crystal; symmetry; case; functional; remark; result
beta-Ga2O3; C2/m; P on O's site, charge +2, spin 1/2, on the O site with 3 Ga at a mean 1.91 Å, about C1 symmetry; DD-PBE0 on HSE06 geometries; this charge is never the stable one; "N↑ − N↓ summed over all Ga atoms 0.09 electrons; N↑ − N↓ summed over all O atoms 0.32 electrons; N↑ − N↓ summed over all P atoms 0.59 electrons"
InGaZnO4; P2/m; substitutional Mn on the Ga site, row-ordered Ga/Zn, charge state 0, S = 2, approximately Cs symmetry; r2SCAN on HSE06 geometries; -; "N↑ − N↓ summed over all Ga atoms 0.02 electrons; N↑ − N↓ summed over all In atoms 0.01 electrons; N↑ − N↓ summed over all Mn atoms 3.71 electrons; N↑ − N↓ summed over all O atoms 0.23 electrons; N↑ − N↓ summed over all Zn atoms 0.03 electrons"
wurtzite GaN; P63mc; Ni on Ga's site, charge 0, spin 3/2, about C3v symmetry; DD-PBE0 on HSE06 geometries; -; "N↑ − N↓ summed over all Ga atoms 0.06 electrons; N↑ − N↓ summed over all N atoms 1.02 electrons; N↑ − N↓ summed over all Ni atoms 1.91 electrons"
zinc-blende GaP; F-43m; vacancy of Ga next to a vacancy of P, charge -1, spin 1/2, about Cs symmetry; HSE06; this charge is never the stable one; "N↑ − N↓ summed over all Ga atoms 0.75 electrons; N↑ − N↓ summed over all P atoms 0.25 electrons"